We ran DFT (r2SCAN) on a neutral Cu-on-Ni antisite (site 2 of 4) in RhNi4CuAl6 (Amm2) (24-atom cell) and found that its density of states N(E) averaged over approximately EF ± 0.4 eV is 0.359 states/eV per atom.
We ran rev-vdW-DF2 on In2Te4S (C2/m) and found that its formation enthalpy is -0.1 eV per atom.
We ran r2SCAN+D3(BJ) on the (10-10) surface plane of La6ZnBi2 (P-62m) (7.5 Å film) and found that its density of states N(E) averaged over approximately EF ± 0.2 eV is 1.633 states/eV per atom.
When Hf3Zn2In (P4/mmm) is calculated with PET-OMat-S (machine-learned potential), the formation enthalpy is -0.2 eV per atom.
We ran DFT (LDA) on CsTiTe2 (C2/c) and found that its maximum atom-resolved spin moment is 0.724 Bohr magnetons.
When a neutral In-on-P antisite (site 2 of 3) in In2PSb (P3m1) (36-atom cell, from the pure elements) is calculated with PET-OMat-S+D3(BJ) (machine-learned potential), the formation energy E_f is 1.6 eV.
When a neutral missing N atom (site 4 of 5) in InGaN2 (Amm2) (32-atom cell, from the pure elements) is calculated with PET-OMat-S (machine-learned potential), the formation energy E_f is 2.1 eV.
When Mg3Y3Au2Ag (P-62m) is calculated with DFT (PBEsol), the bulk modulus B0 is 73 GPa.
When HfZr3Mo2Ge4 (Amm2) is calculated with DFT (r2SCAN), the calculated band gap Eg is 0.0 eV.
When a 2D form of TaSe2 (P-6m2) (2 layers) is calculated with r2SCAN+D3(BJ), the average nearest-neighbor distance ⟨dNN⟩ is 2.592 angstrom, the geometric thickness (center to center of the outermost atoms) is 9.723 angstrom and the mean interlayer distance is 6.400 angstrom.
We ran DFT (PBEsol) on the (010) surface plane of Mg3Ga2Al (Ibam) (21.3 Å film) and found that its surface formation energy is 0.7 J/m^2.
When Sn4Bi2P (R-3m) is calculated with vdW-DF-cx, the elastic constant C33 is 59.44 GPa, the elastic constant C44 is 36.01 GPa, the VRH Poisson's ratio is 0.307, the polycrystalline longitudinal elastic wave velocity vl is 3.136 km/s, the transverse sound velocity vt of the polycrystalline aggregate is 1.655 km/s and the θD from elastic constants is 179.7 K.